Simulation summary

Q: What does RPBE ΔSCF on r2SCAN+rVV10 geometries give for a surface Ru atom (bonded to 4 H and 9 Ru; 0.1 Å above the adsorbate-free surface's top heavy atom) beside reacted Cl2 (split into 2 × Cl (on Ru)) on H/Ru(0001) (1 ML, fcc hollow) (0.99 nm⁻² coverage) (remark: other products may be lower)?
A: The binding energy E_b of the ruthenium 3d5/2 level with respect to the Fermi energy after calibration to one experimental line is 279.97 eV and the Ru 3d5/2 core-level shift with respect to the substrate line is -0.02 eV.

Task: estimate the RPBE ΔSCF on r2SCAN+rVV10 geometries result for a surface Ru atom (bonded to 6 Al and 4 Ru, and to Cl and Al of the adsorbate; 0.1 Å above the adsorbate-free surface's top heavy atom; one of 2 alike) beside intact adsorbed AlMeCl2 on bare RuAl(110) (coverage 1.00 per nm²) (remark: its lab check passed, but had no case like this; its calibration, in a metal, may not carry over; at best metastable, as a reacted form is lower).
Answer: binding energy E_b of the ruthenium 3d5/2 level with respect to the Fermi energy after calibration to one experimental line 278.83 eV